| compound | system | method | remark | shift in adsorption energy vs. the clean surface (positive if weaker) [eV] |
|---|---|---|---|---|
| N₂H₄* on Ru(0001) at an acac precoverage of 1.9 nm⁻² | 1.59 nm² cell, acac: acetylacetonate | r2SCAN+rVV10//rev-vdW-DF2 | the same calculation in rev-vdW-DF2 missed its lab check on clean surfaces; the clean surface's cell may differ in width | -0.59 |
| Mo(cyclo[C(CHCH3)CHCHCHCHCH])(PhEt) adsorbed on Mo(110) precovered with 4.6 CN per nm² | 1.75 nm² cell, PhEt: ethylbenzene | RPBE//rev-vdW-DF2 | the same calculation in rev-vdW-DF2 missed its lab check on clean surfaces; it binds differently on the clean surface | 3.36 |